Computed values

Within PBEsol, the band of the O-H stretch of weakly hydrogen-bonded OH bonded to Si and Zr (one mode per cell) at the reacting site after the step Zr-O-H* + HfCl4 → Zr-O-HfCl3* + HCl (earlier: ZrCl4 binds at O-H and loses Cl as HCl, then H2O replaces the grafted group's Cl with OH, releasing HCl (three times)) on α-cristobalite SiO2(101) with 4.9 single silanols per nm² (1.6 nm² cell) (remark: such values missed their lab check in r2SCAN+rVV10; the product may have lower forms) is found to have an ω$_{harm}$ of 3456 cm⁻¹.